Relaxed structures from a DFT study of C on Si's site next to Ga on Si's site in SiC (P63mc)

They can include metastable forms and reference structures, such as a clean host or a free molecule. Learned potentials proposed many of the starting structures, and made any amorphous part.

A periodic cell (C201GaSi198, net moment 1 μB), relaxed in HSE06:
400
Lattice="15.3638 0 0 -7.6819 13.3055 0 0 0 20.1123" pbc="T T T"
Si 0 0 -0.001
Si 3.072 -0.001 -0.001
Si 6.145 0 -0.001
Si 9.217 0 -0.001
Si 12.292 0 -0.001
Si -1.537 2.661 0
Si 1.535 2.662 0
Si 4.61 2.662 0
Si 7.682 2.661 0
Si 10.754 2.662 -0.001
Si -3.073 5.323 -0.001
Si -0.001 5.323 0.002
Si 3.072 5.322 0.002
Si 6.145 5.323 0.002
Si 9.218 5.323 -0.001
Si -1.537 7.985 -0.002
Si 1.536 7.983 0
Si 4.609 7.983 0
Si 7.682 7.985 -0.002
Si -6.146 10.644 -0.001
Si -3.073 10.644 -0.001
Si -0.001 10.645 -0.001
Si 3.072 10.645 0
Si 6.146 10.645 -0.001
C -0.001 0 1.886
C 3.072 0 1.886
C 6.146 0 1.886
C 9.217 0 1.886
C 12.291 0 1.886
C -1.537 2.66 1.887
C 1.535 2.661 1.887
C 4.609 2.661 1.887
C 7.682 2.66 1.887
C 10.754 2.661 1.885
C -3.073 5.323 1.885
C 0 5.323 1.889
C 3.072 5.321 1.89
C 6.145 5.323 1.889
C 9.218 5.323 1.885
C -4.61 7.985 1.884
C -1.537 7.985 1.886
C 1.536 7.983 1.887
C 4.609 7.983 1.887
C 7.682 7.985 1.886
C -6.146 10.644 1.885
C -3.073 10.644 1.885
C -0.001 10.645 1.887
C 3.072 10.645 1.887
C 6.146 10.645 1.887
Si 0 1.773 2.516
Si 3.072 1.775 2.514
Si 6.144 1.773 2.516
Si 9.218 1.774 2.514
Si 12.29 1.774 2.514
Si -1.537 4.435 2.514
Si 1.536 4.433 2.519
Si 4.609 4.433 2.519
Si 7.682 4.435 2.514
Si 10.754 4.435 2.513
Si -3.073 7.097 2.513
Si -0.001 7.097 2.516
Si 3.072 7.096 2.516
Si 6.146 7.097 2.516
Si 9.218 7.097 2.513
Si -4.61 9.759 2.515
Si -1.538 9.758 2.517
Si 1.536 9.758 2.515
Si 4.609 9.758 2.515
Si 7.683 9.758 2.517
Si -6.147 12.418 2.513
Si -3.072 12.418 2.513
Si -0.002 12.419 2.518
Si 3.072 12.419 2.515
Si 6.146 12.419 2.518
C 0.001 1.773 4.41
C 3.072 1.774 4.405
C 6.144 1.773 4.41
C 9.218 1.773 4.405
C 12.29 1.773 4.405
C -1.537 4.435 4.406
C 1.536 4.43 4.413
C 4.609 4.43 4.413
C 7.682 4.435 4.406
C 10.754 4.435 4.405
C -3.073 7.097 4.405
C -0.001 7.096 4.408
C 3.072 7.094 4.409
C 6.146 7.096 4.408
C 9.218 7.097 4.405
C -4.61 9.759 4.408
C -1.54 9.759 4.411
C 1.535 9.757 4.408
C 4.61 9.757 4.408
C 7.684 9.759 4.411
C -6.147 12.418 4.404
C -3.073 12.418 4.404
C -0.004 12.42 4.412
C 3.072 12.419 4.409
C 6.148 12.42 4.412
Si 0.006 0.002 5.036
Si 3.072 0 5.015
Si 6.139 0.002 5.036
Si 9.217 0.001 5.03
Si 12.292 0.001 5.03
Si 1.537 2.654 5.038
Si 4.607 2.654 5.038
Si 7.682 2.66 5.026
Si 10.754 2.661 5.026
Si 13.826 2.66 5.026
Si -3.073 5.322 5.026
Si -0.001 5.321 5.029
Si 3.072 5.319 5.031
Si 6.146 5.321 5.029
Si 9.218 5.322 5.026
Si -4.61 7.984 5.026
Si -1.538 7.984 5.029
Si 1.536 7.982 5.029
Si 4.609 7.982 5.029
Si 7.683 7.984 5.029
Si -6.142 10.648 5.033
Si -3.077 10.648 5.033
Si -0.002 10.645 5.03
Si 3.072 10.644 5.029
Si 6.146 10.645 5.03
C 0.013 0.002 6.93
C 6.132 0.002 6.93
C 9.215 0.001 6.917
C 12.294 0.001 6.917
C 1.54 2.646 6.93
C 4.605 2.646 6.93
C 7.682 2.659 6.909
C 10.754 2.661 6.912
C 13.826 2.659 6.909
C -3.074 5.322 6.912
C -0.001 5.319 6.914
C 3.072 5.317 6.917
C 6.145 5.319 6.914
C 9.218 5.322 6.912
C -4.61 7.985 6.911
C -1.54 7.985 6.916
C 1.536 7.981 6.915
C 4.609 7.981 6.915
C 7.685 7.985 6.916
C -0.001 10.644 6.916
C 3.072 10.644 6.915
C 6.146 10.644 6.916
C -6.139 10.653 6.926
C -3.081 10.653 6.926
C -4.61 13.303 6.887
Si 7.673 0.888 7.543
Si 10.754 0.888 7.542
Si 13.836 0.888 7.543
Si 0 3.54 7.538
Si 6.145 3.54 7.538
Si 9.217 3.547 7.54
Si 12.291 3.547 7.54
Si -1.538 6.208 7.541
Si 1.536 6.206 7.543
Si 4.609 6.206 7.543
Si 7.682 6.208 7.541
Si 10.754 6.21 7.54
Si -3.078 8.877 7.541
Si -0.001 8.87 7.543
Si 3.072 8.869 7.543
Si 6.146 8.87 7.543
Si 9.223 8.877 7.541
Si -1.536 11.532 7.547
Si 1.535 11.532 7.543
Si 4.609 11.532 7.543
Si 7.681 11.532 7.547
Si 1.571 0.864 7.572
Si 4.574 0.864 7.572
Si 3.072 3.544 7.552
Si -4.61 11.568 7.558
C 7.646 0.886 9.433
C 10.754 0.887 9.434
C 13.863 0.886 9.433
C 0.011 3.519 9.42
C 3.072 3.545 9.44
C 6.133 3.519 9.42
C 9.216 3.547 9.431
C 12.293 3.547 9.431
C -1.537 6.21 9.433
C 1.537 6.205 9.435
C 4.608 6.205 9.435
C 7.682 6.21 9.433
C 10.754 6.216 9.432
C -3.089 8.901 9.432
C 0 8.87 9.434
C 3.072 8.869 9.435
C 6.145 8.87 9.434
C 9.233 8.901 9.432
C -1.532 11.528 9.436
C 1.535 11.532 9.434
C 4.61 11.532 9.434
C 7.676 11.528 9.436
C 1.714 0.776 9.498
C 4.431 0.776 9.498
C -4.61 11.715 9.482
C -4.61 13.295 10.04
Si 9.205 0 10.054
Si 12.304 0 10.054
Si 1.562 2.623 10.058
Si 4.583 2.623 10.058
Si -1.532 2.659 10.054
Si 7.676 2.659 10.054
Si 10.754 2.662 10.054
Si -3.073 5.323 10.053
Si 0.005 5.308 10.051
Si 3.072 5.314 10.059
Si 6.14 5.308 10.051
Si 9.218 5.323 10.053
Si -4.61 7.993 10.054
Si -1.542 7.994 10.052
Si 1.535 7.979 10.055
Si 4.609 7.979 10.055
Si 7.687 7.994 10.052
Si 0.001 10.643 10.056
Si 3.072 10.645 10.055
Si 6.143 10.643 10.056
Si -6.134 10.691 10.053
Si -3.085 10.691 10.053
Si -7.632 13.294 10.058
Si -1.587 13.294 10.058
C -4.61 13.157 11.621
C 6.157 0.005 11.937
C 9.219 0.001 11.939
C 12.29 0.001 11.939
C 15.351 0.005 11.937
C 1.444 2.687 11.901
C 4.701 2.687 11.901
C 7.704 2.663 11.939
C 10.754 2.663 11.94
C 13.804 2.663 11.939
C -3.076 5.327 11.939
C -0.01 5.327 11.937
C 3.072 5.312 11.944
C 6.155 5.327 11.937
C 9.221 5.327 11.939
C -4.61 7.988 11.939
C -1.54 7.987 11.938
C 1.537 7.981 11.941
C 4.608 7.981 11.941
C 7.685 7.987 11.938
C -3.07 10.64 11.933
C 0.003 10.644 11.941
C 3.072 10.643 11.941
C 6.141 10.644 11.941
C 9.215 10.64 11.933
Si -6.156 12.432 12.515
Si -3.063 12.432 12.515
Si -0.023 1.786 12.564
Ga 3.072 1.822 12.587
Si 6.167 1.786 12.564
Si 9.226 1.776 12.569
Si 12.283 1.776 12.569
Si -1.543 4.436 12.568
Si 1.525 4.432 12.567
Si 4.62 4.432 12.567
Si 7.688 4.436 12.568
Si 10.754 4.437 12.569
Si -3.075 7.099 12.569
Si -0.002 7.098 12.568
Si 3.072 7.089 12.571
Si 6.147 7.098 12.568
Si 9.219 7.099 12.569
Si -4.61 9.761 12.566
Si -1.529 9.759 12.57
Si 1.538 9.755 12.57
Si 4.606 9.755 12.57
Si 7.674 9.759 12.57
Si 0.005 12.418 12.568
Si 3.072 12.418 12.567
Si 6.14 12.418 12.568
C -6.128 12.434 14.42
C -3.091 12.434 14.42
C -0.004 1.779 14.458
C 6.149 1.779 14.458
C 9.22 1.775 14.462
C 12.289 1.775 14.462
C -1.539 4.437 14.461
C 1.535 4.431 14.461
C 4.61 4.431 14.461
C 7.684 4.437 14.461
C 10.754 4.437 14.462
C -3.074 7.099 14.46
C -0.002 7.097 14.46
C 3.072 7.094 14.462
C 6.146 7.097 14.46
C 9.218 7.099 14.46
C -4.61 9.759 14.454
C -1.538 9.762 14.459
C 1.536 9.757 14.462
C 4.609 9.757 14.462
C 7.683 9.762 14.459
C -0.002 12.419 14.459
C 3.072 12.418 14.46
C 6.146 12.419 14.459
C 3.072 1.768 14.557
Si 0.005 0.006 15.066
Si 3.072 0.008 15.096
Si 6.14 0.006 15.066
Si 9.218 0.001 15.082
Si 12.291 0.001 15.082
Si -1.538 2.663 15.083
Si 1.535 2.656 15.098
Si 4.61 2.656 15.098
Si 7.683 2.663 15.083
Si 10.754 2.662 15.084
Si -3.073 5.324 15.083
Si 0 5.32 15.082
Si 3.072 5.317 15.081
Si 6.145 5.32 15.082
Si 9.218 5.324 15.083
Si -4.61 7.985 15.081
Si -1.538 7.985 15.082
Si 1.536 7.982 15.083
Si 4.609 7.982 15.083
Si 7.682 7.985 15.082
Si 0 10.646 15.082
Si 3.072 10.645 15.083
Si 6.145 10.646 15.082
Si -6.141 10.655 15.066
Si -3.078 10.655 15.066
C 0.004 -0.001 16.958
C 6.141 -0.001 16.958
C 9.218 0 16.968
C 12.291 0 16.968
C -1.538 2.663 16.97
C 1.528 2.665 16.984
C 4.616 2.665 16.984
C 7.683 2.663 16.97
C 10.754 2.662 16.97
C -3.073 5.324 16.969
C -0.001 5.323 16.97
C 3.072 5.321 16.969
C 6.146 5.323 16.97
C 9.218 5.324 16.969
C -4.61 7.987 16.966
C -1.537 7.985 16.967
C 1.536 7.983 16.969
C 4.609 7.983 16.969
C 7.681 7.985 16.967
C 0 10.645 16.968
C 3.072 10.645 16.969
C 6.145 10.645 16.968
C -6.145 10.65 16.957
C -3.074 10.65 16.957
C -4.61 13.295 16.98
Si 1.536 0.887 17.599
Si 4.608 0.887 17.599
Si 7.679 0.887 17.593
Si 10.754 0.888 17.598
Si 13.829 0.887 17.593
Si 3.072 3.548 17.602
Si 9.218 3.549 17.598
Si 12.29 3.549 17.598
Si -0.003 3.551 17.605
Si 6.148 3.551 17.605
Si -1.537 6.211 17.598
Si 1.536 6.208 17.599
Si 4.608 6.208 17.599
Si 7.681 6.211 17.598
Si 10.754 6.212 17.597
Si -3.073 8.875 17.592
Si 0 8.871 17.598
Si 3.072 8.87 17.598
Si 6.145 8.871 17.598
Si 9.217 8.875 17.592
Si -4.61 11.53 17.601
Si -1.538 11.533 17.593
Si 1.536 11.532 17.598
Si 4.609 11.532 17.598
Si 7.682 11.533 17.593
C 1.535 0.887 19.492
C 4.609 0.887 19.492
C 7.68 0.887 19.487
C 10.754 0.887 19.49
C 13.828 0.887 19.487
C 3.072 3.549 19.494
C 9.218 3.549 19.491
C 12.291 3.549 19.491
C -0.003 3.55 19.495
C 6.148 3.55 19.495
C -1.537 6.211 19.491
C 1.536 6.209 19.492
C 4.609 6.209 19.492
C 7.681 6.211 19.491
C 10.754 6.211 19.489
C -3.073 8.873 19.486
C 0 8.871 19.49
C 3.072 8.871 19.491
C 6.145 8.871 19.49
C 9.217 8.873 19.486
C -4.61 11.528 19.492
C -1.537 11.532 19.487
C 1.536 11.532 19.49
C 4.609 11.531 19.49
C 7.682 11.532 19.487
Si -4.61 7.986 20.109

A periodic cell (C201GaSi198, charge -1), relaxed in HSE06:
400
Lattice="15.3638 0 0 -7.6819 13.3055 0 0 0 20.1123" pbc="T T T"
Si 3.073 0 -0.001
Si 6.144 0 0
Si 9.218 0.001 -0.002
Si 12.292 0 -0.001
Si -1.535 2.661 -0.001
Si 1.537 2.661 -0.001
Si 4.608 2.66 0
Si 7.68 2.66 -0.001
Si 10.754 2.661 0
Si -3.073 5.323 0
Si 0 5.322 0
Si 3.071 5.322 -0.001
Si 6.145 5.322 -0.002
Si 9.218 5.322 0
Si -4.609 7.985 -0.001
Si -1.537 7.984 0
Si 1.535 7.983 0
Si 4.609 7.983 0
Si 7.682 7.984 -0.001
Si -3.074 10.645 -0.001
Si -0.002 10.644 -0.001
Si 3.072 10.645 0
Si 6.146 10.645 0
C -0.002 0.002 1.88
C 3.072 0 1.882
C 6.146 0 1.883
C 9.22 0.001 1.881
C 12.292 0 1.885
C -1.535 2.661 1.885
C 1.536 2.661 1.884
C 4.609 2.662 1.883
C 7.681 2.661 1.884
C 10.755 2.661 1.885
C -3.073 5.323 1.886
C 0 5.322 1.887
C 3.07 5.323 1.883
C 6.147 5.324 1.881
C 9.218 5.323 1.885
C -4.609 7.985 1.885
C -1.537 7.984 1.887
C 1.536 7.983 1.885
C 4.609 7.984 1.885
C 7.683 7.985 1.885
C -6.145 10.643 1.88
C -3.073 10.645 1.884
C -0.001 10.643 1.883
C 3.073 10.645 1.885
C 6.147 10.646 1.887
Si 0.002 1.773 2.519
Si 3.074 1.775 2.52
Si 6.143 1.773 2.522
Si 9.217 1.774 2.516
Si 12.291 1.774 2.516
Si -1.536 4.435 2.517
Si 1.537 4.432 2.52
Si 4.609 4.438 2.514
Si 7.681 4.435 2.516
Si 10.754 4.435 2.516
Si -3.073 7.097 2.517
Si -0.001 7.096 2.518
Si 3.072 7.096 2.516
Si 6.146 7.096 2.516
Si 9.218 7.097 2.516
Si -4.609 9.76 2.519
Si -1.539 9.76 2.52
Si 1.535 9.758 2.516
Si 4.61 9.758 2.516
Si 7.684 9.759 2.519
Si -6.149 12.417 2.511
Si -3.072 12.42 2.52
Si 0.002 12.418 2.514
Si 3.073 12.42 2.516
Si 6.148 12.421 2.519
C 0.002 1.773 4.411
C 3.074 1.775 4.405
C 6.144 1.773 4.409
C 9.218 1.774 4.406
C 12.292 1.775 4.407
C -1.536 4.435 4.408
C 1.537 4.431 4.413
C 4.609 4.444 4.395
C 7.682 4.436 4.406
C 10.755 4.436 4.406
C -3.073 7.097 4.408
C -0.001 7.096 4.41
C 3.072 7.098 4.406
C 6.148 7.099 4.407
C 9.219 7.097 4.407
C -4.609 9.76 4.411
C -1.54 9.76 4.413
C 1.537 9.757 4.406
C 4.611 9.759 4.407
C 7.685 9.759 4.412
C -6.155 12.414 4.389
C -3.072 12.42 4.405
C 0.007 12.415 4.395
C 3.076 12.42 4.407
C 6.148 12.421 4.412
Si 0.008 0 5.041
Si 9.218 -0.001 5.031
Si 12.293 0.001 5.032
Si -1.534 2.66 5.031
Si 1.543 2.651 5.044
Si 4.608 2.67 5.043
Si 7.676 2.658 5.033
Si 10.753 2.66 5.029
Si -3.073 5.323 5.029
Si 0.001 5.32 5.033
Si 3.075 5.323 5.031
Si 6.144 5.323 5.031
Si 9.217 5.322 5.03
Si -4.609 7.987 5.031
Si -1.538 7.986 5.033
Si 1.537 7.984 5.03
Si 4.61 7.984 5.029
Si 7.684 7.985 5.032
Si 0.001 10.647 5.031
Si 3.073 10.645 5.029
Si 6.148 10.646 5.031
Si -6.142 10.652 5.041
Si -3.078 10.656 5.044
Si -4.619 13.3 5.026
Si -1.53 13.301 5.043
C -0.001 0.004 6.935
C 9.234 0.002 6.918
C 12.296 0.003 6.919
C 1.543 2.647 6.935
C -1.535 2.661 6.915
C 7.679 2.66 6.915
C 10.755 2.662 6.915
C 4.606 2.753 6.89
C -3.073 5.322 6.915
C -0.001 5.318 6.919
C 3.064 5.338 6.916
C 6.155 5.336 6.918
C 9.219 5.323 6.915
C -4.609 7.985 6.915
C -1.541 7.985 6.919
C 1.535 7.983 6.916
C 4.61 7.986 6.914
C 7.686 7.987 6.919
C -6.143 10.642 6.935
C 0.008 10.629 6.916
C 3.075 10.644 6.914
C 6.146 10.645 6.917
C -3.082 10.658 6.935
C -4.691 13.259 6.856
C -1.459 13.258 6.89
Si 7.675 0.874 7.536
Si 10.759 0.887 7.543
Si 13.835 0.886 7.545
Si 0.01 3.536 7.545
Si 6.13 3.549 7.535
Si 9.211 3.545 7.541
Si 12.292 3.547 7.542
Si 3.084 3.557 7.54
Si -1.537 6.209 7.543
Si 1.536 6.212 7.543
Si 4.609 6.209 7.541
Si 7.683 6.214 7.543
Si 10.754 6.211 7.542
Si -3.078 8.886 7.545
Si 0.002 8.869 7.543
Si 3.073 8.871 7.542
Si 6.147 8.872 7.542
Si 9.221 8.878 7.545
Si -1.523 11.538 7.54
Si 1.536 11.532 7.541
Si 4.611 11.533 7.542
Si 7.684 11.533 7.549
Si 1.576 0.854 7.571
Ga 4.582 0.872 7.593
Si -4.619 11.583 7.571
C 7.636 0.881 9.435
C 10.752 0.886 9.437
C 13.863 0.885 9.438
C 0.019 3.516 9.437
C 6.117 3.511 9.435
C 9.211 3.544 9.435
C 12.294 3.545 9.435
C 3.073 3.551 9.437
C -1.537 6.209 9.436
C 1.536 6.208 9.436
C 4.607 6.208 9.434
C 7.679 6.208 9.437
C 10.753 6.214 9.435
C -3.091 8.904 9.437
C -0.002 8.871 9.436
C 3.072 8.87 9.435
C 6.146 8.871 9.435
C 9.233 8.903 9.438
C -1.534 11.53 9.438
C 1.534 11.531 9.434
C 4.61 11.532 9.435
C 7.678 11.529 9.44
C 1.717 0.781 9.513
C -4.611 11.741 9.513
C 4.413 0.774 9.616
Si 7.664 2.651 10.049
C 3.075 0.002 10.092
Si 9.194 0.001 10.052
Si 12.303 0 10.054
Si 1.577 2.618 10.057
Si 4.563 2.601 10.073
Si -1.528 2.656 10.055
Si 10.751 2.66 10.053
Si -3.074 5.322 10.054
Si 0.007 5.309 10.053
Si 3.073 5.316 10.054
Si 6.134 5.302 10.052
Si 9.215 5.32 10.053
Si -4.61 7.994 10.055
Si -1.545 7.997 10.053
Si 1.533 7.982 10.054
Si 4.61 7.981 10.053
Si 7.688 7.994 10.054
Si -0.005 10.648 10.054
Si 3.07 10.647 10.053
Si 6.146 10.645 10.056
Si -6.127 10.699 10.061
Si -3.09 10.702 10.057
Si -7.625 13.295 10.062
Si -1.612 13.296 10.073
C -4.622 13.298 11.752
C 9.215 -0.001 11.941
C 12.292 0 11.941
C -1.537 2.66 11.942
C 1.536 2.661 11.941
C 7.679 2.66 11.94
C 10.753 2.661 11.942
C -3.074 5.322 11.942
C 0 5.319 11.94
C 3.072 5.324 11.943
C 6.143 5.32 11.941
C 9.217 5.321 11.942
C -4.61 7.984 11.942
C -1.539 7.985 11.94
C 1.535 7.983 11.942
C 4.608 7.983 11.941
C 7.682 7.984 11.941
C -3.073 10.645 11.941
C 0.001 10.643 11.943
C 3.072 10.644 11.941
C 6.143 10.644 11.942
C 9.215 10.643 11.943
C 7.679 13.304 11.943
C 4.606 2.671 11.958
C -1.53 13.299 11.958
Si 3.072 1.753 12.523
Si -6.133 12.426 12.527
Si -3.091 12.429 12.523
Si 0.001 1.773 12.564
Si 6.141 1.772 12.568
Si 9.214 1.773 12.567
Si 12.29 1.774 12.568
Si -1.537 4.434 12.568
Si 1.538 4.432 12.566
Si 4.606 4.435 12.573
Si 7.679 4.432 12.567
Si 10.753 4.435 12.568
Si -3.074 7.097 12.568
Si -0.002 7.096 12.565
Si 3.071 7.095 12.568
Si 6.145 7.094 12.565
Si 9.217 7.096 12.568
Si -4.61 9.76 12.564
Si -1.538 9.761 12.566
Si 1.535 9.757 12.568
Si 4.608 9.757 12.568
Si 7.681 9.759 12.567
Si -0.002 12.416 12.573
Si 3.071 12.42 12.565
Si 6.146 12.418 12.567
C 3.07 1.757 14.433
C -6.135 12.425 14.434
C -3.089 12.425 14.433
C -0.003 1.774 14.457
C 6.146 1.775 14.46
C 9.217 1.774 14.461
C 12.29 1.774 14.461
C -1.537 4.435 14.461
C 1.537 4.434 14.46
C 4.607 4.437 14.465
C 7.681 4.435 14.461
C 10.754 4.435 14.462
C -3.074 7.096 14.461
C -0.001 7.096 14.46
C 3.072 7.096 14.462
C 6.145 7.096 14.46
C 9.217 7.096 14.461
C -4.61 9.756 14.457
C -1.538 9.759 14.46
C 1.536 9.757 14.462
C 4.608 9.757 14.462
C 7.681 9.758 14.46
C 0 12.416 14.465
C 3.072 12.419 14.46
C 6.146 12.418 14.46
Si 0.005 0 15.069
Si 3.071 -0.001 15.075
Si 6.139 -0.001 15.068
Si 9.217 -0.001 15.082
Si 12.291 -0.001 15.08
Si -1.537 2.661 15.08
Si 1.539 2.655 15.068
Si 4.605 2.656 15.068
Si 7.68 2.661 15.081
Si 10.753 2.66 15.081
Si -3.074 5.322 15.082
Si 0 5.321 15.08
Si 3.072 5.322 15.083
Si 6.144 5.322 15.082
Si 9.217 5.322 15.081
Si -4.61 7.984 15.08
Si -1.538 7.985 15.08
Si 1.535 7.983 15.081
Si 4.608 7.983 15.081
Si 7.681 7.984 15.08
Si -6.144 10.649 15.069
Si -3.077 10.65 15.069
Si -0.001 10.644 15.083
Si 3.072 10.645 15.081
Si 6.145 10.645 15.081
C 0.002 -0.001 16.96
C 3.072 0 16.963
C 9.218 0 16.969
C 12.291 0 16.967
C -1.536 2.661 16.967
C 1.538 2.659 16.96
C 4.605 2.659 16.96
C 7.681 2.661 16.968
C 10.754 2.661 16.969
C -3.073 5.322 16.969
C -0.001 5.322 16.967
C 3.071 5.323 16.969
C 6.145 5.323 16.969
C 9.218 5.322 16.969
C -4.61 7.984 16.967
C -1.537 7.983 16.967
C 1.535 7.983 16.969
C 4.609 7.983 16.969
C 7.681 7.984 16.967
C -6.146 10.647 16.96
C -3.074 10.648 16.96
C -0.001 10.643 16.969
C 3.072 10.644 16.969
C 6.145 10.644 16.968
C -1.541 13.304 16.96
Si 1.537 0.887 17.593
Si 4.607 0.886 17.593
Si 7.679 0.886 17.594
Si 10.754 0.887 17.597
Si 13.829 0.886 17.593
Si 0.002 3.547 17.594
Si 3.072 3.547 17.594
Si 6.142 3.547 17.594
Si 9.217 3.548 17.598
Si 12.291 3.548 17.597
Si -1.537 6.209 17.598
Si 1.535 6.209 17.598
Si 4.608 6.209 17.598
Si 7.681 6.21 17.597
Si 10.754 6.21 17.597
Si -3.073 8.873 17.594
Si -0.001 8.87 17.598
Si 3.072 8.87 17.598
Si 6.145 8.871 17.598
Si 9.218 8.872 17.593
Si -4.61 11.533 17.593
Si -1.538 11.532 17.594
Si 1.535 11.531 17.598
Si 4.609 11.531 17.598
Si 7.682 11.532 17.593
C 1.536 0.887 19.485
C 4.608 0.887 19.485
C 7.68 0.886 19.486
C 10.755 0.887 19.489
C 13.827 0.887 19.485
C 0.001 3.548 19.487
C 3.072 3.548 19.487
C 6.144 3.548 19.486
C 9.218 3.548 19.49
C 12.291 3.548 19.49
C -1.537 6.21 19.49
C 1.535 6.21 19.489
C 4.608 6.209 19.489
C 7.682 6.21 19.489
C 10.754 6.21 19.49
C -3.073 8.872 19.487
C -0.001 8.87 19.489
C 3.072 8.87 19.49
C 6.145 8.871 19.49
C 9.218 8.871 19.485
C -4.61 11.532 19.485
C -1.538 11.532 19.487
C 1.536 11.531 19.489
C 4.609 11.531 19.49
C 7.682 11.532 19.486
Si 0 0.001 20.109
Si -6.145 10.644 20.109
